Computed values

[PBEsol on r2SCAN geometries] hafnium boride HfB2 [P6/mmm], dissolved Be, rich limits from the elemental reference phases or the onset of spontaneous vacancy formation, neglecting secondary compound phases (remark: the same calculation in r2SCAN missed its lab check; may not be converged with the cell's size; this route is in doubt): equilibrium activation energy of diffusion by Hf vacancies, from its most stable site (Hf-rich) = 15.13 eV, equilibrium activation energy of diffusion by Hf vacancies, from its most stable site (B-rich) = 7.04 eV
[ωB97M-V/SMD//B3LYP-D4] the third transition state in the aqueous cleavage of the Si-N bond of Si(NHSiH3)2F-NHSiH3 (a cluster model of silicon nitride) by water (helped by acetic acid), 3 further explicit waters, etchant at 1 mol/L, associative path; at this point: H transfer: Si-N Wiberg bond order (bond to the leaving group) = 0.51, intrinsic atomic orbital charge on the central Si = 1.79 e, intrinsic atomic orbital charge on the leaving N = -0.96 e
[PBEsol ΔSCF on r2SCAN+rVV10 geometries] OH-terminated m-HfO2(-111) (terminal OH: 2.3 nm⁻², bridging OH: 2.3 nm⁻²), C atom (in C5H12CuSi; bonded to 2 H, C and Cu) of the adsorbed product of the step O-H* + Cu(hfac)(vtms) → O-Cu(vtms)* + Hhfac (vtms = vinyltrimethylsilane), adsorption density 0.76 nm⁻² (remark: its lab check passed, but had no case like this; the product may have lower forms): core-level C 1s binding energy (from the vacuum level of the adsorbate-free surface, calibrated to one measured line) = 289.86 eV
[rev-vdW-DF2] hydroxyl-terminated bixbyite Y2O3(111) with 3.1 bridging OH groups per square nanometer, band of the bend of OH bonded to three Y (the higher in wavenumber of 2 such; 2 modes per cell) at the reacting site before the step O-H* + MoO2Cl2 → O-MoO2Cl* + HCl, cell area 1.9 nm² (remark: such values missed their lab check in r2SCAN+rVV10): harmonic wavenumber (intensity-weighted mean) = 561 cm-1
[PBEsol ΔSCF on r2SCAN+rVV10 geometries] Si-terminated bare CoSi2(111) surface (outermost trilayer Si-Co-Si), Co atom (bonded to 4 C and Co, and to Si of the surface) of intact adsorbed Co2(CO)8, adsorption density 0.91 nm⁻² (remark: its lab check passed, but had no case like this; at best metastable, as a reacted form is lower; less sure for a transition metal in a compound): core-level Co 2p3/2 binding-energy shift (relative to the substrate's own line) = 1.75 eV
[PBEsol ΔSCF on r2SCAN+rVV10 geometries] (2×2)-O/Ru(0001) (0.25 ML, hcp hollow), C atom (bonded to 3 H and N; C-N 1.42 Å; one of 2 alike) of intact adsorbed ZrCp(NMe2)3, adsorption density 0.99 nm⁻² (remark: not checked against measurements): core-level C 1s binding-energy shift (relative to C bonded to 3 H and N in gaseous ZrCp(NMe2)3, after adding the adsorbate-free surface's work function) = -0.52 eV
[DFT-r2SCAN] cadmium telluride CdTe, Cd monovacancy neighboring H at an interstitial site, in the q = -1 charge state: Bader charge of Te (one atom 2.4 Å from the defect's centre) = -0.13 e, Bader charge of Te (mean over 3 atoms 2.9 Å from the defect's centre) = -0.54 e, Bader charge of Cd (mean over 3 atoms 4.2 Å from the defect's centre) = 0.59 e, Bader charge of Cd (mean over 5 atoms 4.6 Å from the defect's centre) = 0.58 e, Bader charge of Cd (mean over 3 atoms 5.1 Å from the defect's centre) = 0.59 e
[HSE06 on r2SCAN geometries] amorphous 3:1:1 indium-gallium-zinc oxide, O atom (bonded to 3 In and 1 Zn; 3.77 Å from the defect) at an O vacancy (charge 0; the missing O was bonded to 3 In; nearest metals In at 1.7 Å, In at 1.9 Å, In at 2.0 Å, In at 3.6 Å and Zn at 3.7 Å) (remark: such values missed their lab check; a learned potential made the glass): quadrupole coupling C_Q of ¹⁷O = -2.05 MHz
[DFT-PBEsol] sphalerite-structure AlN:(Be,Ge) with 25 at.% Be and 25 at.% Ge relative to all cations, no applied stress, one SQS realization with cell contents Al24Be12Ge12N48 (remark: not checked against measurements): lattice constant a = 4.298 Å
[optB88-vdW//rev-vdW-DF2] reaction C2* → 2 C* on Ru/Si-terminated CsCl-type RuSi(110) precovered with 12.3 Si per nm², surface cell area 0.97 nm² (remark: the same calculation in rev-vdW-DF2 missed its lab check on clean surfaces' barriers; the saddle has no imaginary mode on a rigid slab): reverse activation barrier from the separately adsorbed products = 1.47 eV
[DFT (LDA)] polar orthorhombic (Pca21) Hf0.5Zr0.5O2 with Si on 6.25% of the cation sites and Ce on 6.25% of the cation sites, stress-free, one quasi-random Hf14Zr14Si2Ce2O64 cell (remark: not checked against measurements): lattice constant a = 5.229 Å, lattice constant b = 5.016 Å, lattice constant c = 5.024 Å
[DFT-r2SCAN] V_Si defect near SiO2-covered Si(001) (model 2), 2.7 Å on the silicon side of interface no. 1 (remark: one site in one model; one charge is only metastable; includes a wider rearrangement of the stack; its rebonding leaves an atom further out short of a bond; the same calculation in HSE06 missed its lab check): transition level above valence band of Si (+2/+1) = -0.51 eV